Computed values

At the transition-state theory on RPBE//r2SCAN+rVV10 level, the etch step (*Si)SiI3 + HCl(g) → *SiH + SiI3Cl(g) (HCl breaking the last Si-Si back bond) on Si(111), with one H on each top Si atom (1.15 nm² cell) (remark: r2SCAN+rVV10 missed its lab check on barriers; a lower path may exist) shows a log10 of the elementary-step rate per free surface site in s⁻¹ from the gas at p = 1 Torr and T = 25 °C of -36.6, a log10 of the elementary-step rate per free surface site in s⁻¹ from the gas at p = 1 Torr and T = 250 °C of -19.7 and a log10 of the elementary-step rate per free surface site in s⁻¹ from the gas at p = 1 Torr and T = 600 °C of -10.5.

According to transition-state theory on HSE06-D3(BJ)//r2SCAN+rVV10 with a CCSD(T) cluster correction, the etch step (*O)2Si(CH3)2 + HCl(g) → (*O)SiCl(CH3)2 + *OH (HCl breaking the Si-O back bond) on amorphous SiO2 surface bearing 4.1 Si-CH3 groups per square nanometer (at the Si that starts bonded to O at 1.64, O at 1.65, C at 1.84 and C at 1.85 Å, whose 1.65 Å bond breaks, 1.45 nm² cell) (remark: r2SCAN+rVV10 missed its lab check on barriers; may include the release of crowding strain; one patch of a glass that a learned potential made; one site of one small amorphous model) has a log10 of the elementary-step rate per free surface site in s⁻¹ from the gas at p = 1 Torr and T = 25 °C of -20.7, a log10 of the elementary-step rate per free surface site in s⁻¹ from the gas at p = 1 Torr and T = 250 °C of -10.8, a log10 of the elementary-step rate per free surface site in s⁻¹ from the gas at p = 1 Torr and T = 600 °C of -5.4, a log₁₀ of the surface reaction rate constant k (s⁻¹) from the adsorbed state at 25 °C of -15.8, a log₁₀ of the surface reaction rate constant k (s⁻¹) from the adsorbed state at 250 °C of -4.1 and a log₁₀ of the surface reaction rate constant k (s⁻¹) from the adsorbed state at 600 °C of 2.1.